{"compound": "half-Heusler lithium zinc phosphide", "system": "+2.25% uniaxial strain along [110], other dimensions held", "method": "WC", "average electron effective mass [mₑ]": 0.32}
{"compound": "Pb8S6SeTe", "space_group": "R-3m", "method": "SCAN", "remark": "doubtful", "average electron effective mass [mₑ]": 0.16}
{"compound": "ordered Sn₀.₅Si₀.₅O₂", "space_group": "P2₁2₁2, #18", "method": "PBEsol+D3", "average electron effective mass [mₑ]": 0.27}
{"compound": "silica (SiO₂)", "space_group": "P2₁3, #198", "system": "-2.4% uniaxial strain along [110]", "method": "PBEsol", "average electron effective mass [mₑ]": 0.54, "observed": "SiO2 (amorphous): electron mass 0.5 m_e (film, tunnelling effective mass, thermally grown thin oxide, Fowler-Nordheim tunnelling)"}